{"formula": "amorphous Ta₂O₅ surface with OH at an areal density of 4.7 nm⁻²", "case": "C atom (bonded to 2 H, O and C) of intact adsorbed EtOH, coverage 0.79 per nm²", "xc": "PBEsol ΔSCF on r²SCAN+rVV10 geometries", "remark": "not checked against measurements; one small patch, and a learned potential made the glass; the surface is metastable, as it has a lower form", "core-level C 1s binding-energy shift (relative to C bonded to 2 H, O and C in gaseous EtOH) [eV]": -1.06}
{"formula": "alpha-quartz silica", "case": "Cd at the Si position (Cd_Si), charge -1, spin 1/2, about C1 symmetry, nucleus: Si with 4 O at 1.60 to 1.66 Å, 1.66 Å from the atom with the most spin", "xc": "HSE06", "remark": "the isotropic part lacks core polarization", "principal ²⁹Si hyperfine value (smallest in size) [MHz]": 36.9, "principal ²⁹Si hyperfine value (middle in size) [MHz]": 39.9, "principal ²⁹Si hyperfine value (largest in size) [MHz]": 40.2}
{"formula": "amorphous ternary oxide containing indium and gallium in a mole ratio of 2 to 1", "case": "In atom (bonded to 6 O; 3.17 Å from the defect) at interstitial H (charge -1; as H on metal; nearest metals In at 1.8 Å, Ga at 2.5 Å, Ga at 2.8 Å, Ga at 2.9 Å and Ga at 3.0 Å)", "xc": "r2SCAN", "remark": "not checked against measurements; a learned potential made the glass; usually not the lowest form at this charge; includes a lasting rearrangement of the glass; without the cell's charged background, about 0.2 eV higher per unit of positive charge; with the core hole its sign may differ", "initial-state In 1s binding-energy shift (relative to its element's mean in the defect-free film) [eV]": -0.66, "initial-state In 1s binding-energy shift (relative to the same atom without the defect) [eV]": -0.44}
{"formula": "amorphous In-Ga-Zn-O (In:Ga:Zn = 1:1:4)", "case": "Zn atom (bonded to 5 O; to 4 O without the defect; 3.79 Å from the defect) at an O vacancy with one H 4.2 Å away (charge -1; as H on metal; the missing O was bonded to 1 In and 3 Zn; the metals nearest to the vacant site are Ga at 1.5 Å, In at 1.8 Å, Zn at 2.5 Å, Zn at 2.6 Å and Zn at 3.3 Å)", "xc": "r2SCAN", "remark": "not checked against measurements; a learned potential made the glass; metals trap two of the electrons, and in HSE06 such forms are almost never as stable as charge +1; without the cell's charged background, about 0.2 eV higher per unit of positive charge; with the core hole its sign may differ", "initial-state Zn 1s binding-energy shift (relative to its element's mean in the defect-free film) [eV]": 0.34, "initial-state Zn 1s binding-energy shift (relative to the same atom without the defect) [eV]": -0.05}
{"formula": "gas-phase dissociative ionization e⁻ + GeMe(NMe2) → GeMe + NMe2⁺ (rearranged) + 2 e⁻", "xc": "CCSD(T)//ωB97X-D3(BJ)", "remark": "not checked against measurements", "thermochemical threshold energy at 0 K [eV]": 9.13}
{"formula": "θ-Al2O3", "sg": "C2/m", "case": "Mg on Al's site, on the Al site with 6 O neighbours at a mean 1.93 Å, net spin 1 μB at charge 0 and 0 μB at charge -1", "xc": "r2SCAN", "remark": "depends on the cell's size; from an extrapolated curve; such values missed their lab check", "relaxation energy (charge 0, from the geometry of charge -1) [eV]": 0.39, "Huang Rhys factor (charge 0, from the geometry of charge -1)": 4.1}
{"formula": "c-silicon", "case": "In-In pair (In_Si–In_Si), net spin 0 μB at charge 0 and 1 μB at charge -1", "xc": "HISS", "remark": "this method missed its lab check", "transition level above valence band (0/-1) [eV]": 0.94, "transition level below conduction band (0/-1) [eV]": 0.48}
{"formula": "non-polar orthorhombic (Pbcn) Hf0.5Zr0.5O2 with Al on 6.25% of the cation sites and Ta on 6.25% of the cation sites", "case": "clamped to the polar phase's (001) plane at -2% biaxial strain, in its own lowest orientation, one quasi-random Hf14Zr14Al2Ta2O64 cell", "xc": "r2SCAN", "remark": "not checked against measurements", "energy relative to the polar Pca21 film [meV per formula unit]": -24.3}
{"formula": "180° wall between polar domains on the (112̄0) plane of wurtzite Al₀.₆₆₇Mg₀.₁₆₇Hf₀.₁₆₇N", "case": "the armchair inversion boundary, one random arrangement of 240 sites", "xc": "HSE06 on r²SCAN+rVV10 geometries", "remark": "not checked against measurements", "wall energy [mJ/m²]": 235, "mean barrier for the wall to move one step, held flat [mJ/m²]": 157}
{"formula": "4H-silicon carbide", "case": "complex of vanadium at the Si position and Cl at the C position, 4H polytype, charge +3, spin 1/2, on the quasi-cubic site of C and the quasi-cubic site of Si, about Cs symmetry, nucleus: Si with 4 C at 1.87 to 1.90 Å, 3.21 Å from the atom with the most spin, mean of 2 alike", "xc": "r²SCAN on HSE06 geometries", "net spin on the atom (in its Voronoi cell) [electrons]": 0.003}
{"formula": "RuTi", "sg": "Pm-3m", "case": "dissolved Hf, rich limits set by the pure elements or spontaneous vacancies, ignoring other compounds", "xc": "optB86b-vdW on r²SCAN geometries", "remark": "the same calculation in r2SCAN missed its lab check", "equilibrium activation energy of diffusion by Ti vacancies, from its most stable site (Ru-rich) [eV]": 4.51, "equilibrium activation energy of diffusion by Ti vacancies, from its most stable site (Ti-rich) [eV]": 6.04}
{"formula": "freestanding (101)-oriented Hf₀.₅Zr₀.₅O₂ thin film 8 cation layers thick, cut from the ferroelectric orthorhombic Pca2_1 phase", "case": "polar axis c, Hf and Zr in alternate planes, with 3 NH3 taken up on each face per 37 Å² cell", "xc": "LDA on r²SCAN+rVV10 geometries", "remark": "not checked against measurements; it may have no barrier to the lower form; some molecules are loosely bound and turn easily; sensitive to the arrangement of H; only metastable", "vacuum level at the polarization's positive face minus that at its negative face [eV]": -0.94}
{"formula": "single Nb adatom on θ-TaN(0001), with a full layer of NH in the places of the next N", "xc": "transition-state theory on rev-vdW-DF2", "remark": "the same calculation in r2SCAN+rVV10 missed its lab check on barriers; the adatom is metastable, as it's lower once it enters or rearranges the surface; it has partly or wholly broken a bond of the surface; an idealized termination; the prefactor is assumed, and may be tenfold off", "rate per path of hopping in the easiest direction (25 °C) [s⁻¹]": 4.4e-21, "rate per path of hopping in the easiest direction (100 °C) [s⁻¹]": 2.5e-14, "rate per path of hopping in the easiest direction (250 °C) [s⁻¹]": 1.4e-06, "rate per path of hopping in the easiest direction (400 °C) [s⁻¹]": 0.029}
{"formula": "Sn/AlN(101̄0) (single adatom, bare surface)", "xc": "r²SCAN+rVV10", "remark": "this method missed its lab check on barriers; assumes that the spin changes freely along the path", "hopping diffusion barrier in the easiest direction [eV]": 0.272, "hopping diffusion barrier in the second easiest direction [eV]": 1.401}
{"formula": "m-hafnium oxide", "case": "Sn-C pair (Sn_Hf–C_O), on the O site with 3 Hf neighbours at a mean 2.08 Å, net spin 2 μB at charge 0 and 1 μB at charge -1, in a metastable form at charge -1", "xc": "r2SCAN", "remark": "one charge is never the lowest (negative U); the spin is unsure; the host also self-traps holes; such values missed their lab check", "emission width at 0 K (hole capture at charge -1) [eV]": 0.49}
{"formula": "one additional O atom incorporated in an amorphous Ni₅₀Ta₅₀ matrix", "case": "mean over cells, without zero-point energy", "xc": "r2SCAN", "remark": "not checked against measurements; the glass itself settled at a site, which makes this unsure; a most stable site has a host atom moved to another place, and a lower one may have been missed; a learned potential made the glass", "solution energy at the most stable site (per atom, from triplet O2 gas) [eV]": -4.01}